LAK predicts that the Lu-Pd-Pb compound Lu2Pd2Pb (P4/mbm, no. 127) has a density of states within about 0.4 eV of the Fermi energy of 0.460 states/eV per atom. PBE gives Bi substituting for Si (site 3 of 5) in Ge6 Pb1 Si5 (P3m1, no. 156) (20% Bi doping) a density of states within about 0.4 eV of the Fermi energy of 0.199 states/eV per atom. PBE gives a neutral Pt-site vacancy (site 1 of 3) in platinum palladium silicide Pt3PdSi4 (Pm, no. 6) (32-atom supercell) a density of states within about 0.4 eV of the Fermi energy of 0.258 states/eV per atom. revPBE gives iron (Fm-3m, no. 225) (remark: doubtful) a density of states within about 0.4 eV of the Fermi energy of 1.654 states/eV per atom. LDA predicts that a neutral Li vacancy (10-fold site) in Li5ScN2Te (P4/mmm) (36-atom cell) (remark: doubtful) has a density of states within about 0.4 eV of the Fermi energy of 0.173 states/eV per atom. r2SCAN gives C substituting for B in AlB2-type yttrium diboride (12.5% C doping) a density of states within about 0.4 eV of the Fermi energy of 0.258 states/eV per atom. PBEsol predicts that a neutral interstitial H atom in Al-Ni compound Al2Ni (P-3m1, no. 164) (27-atom supercell) has a density of states within about 0.4 eV of the Fermi energy of 0.410 states/eV per atom. LDA predicts that bcc lithium metal has a density of states within about 0.4 eV of the Fermi energy of 0.494 states/eV per atom.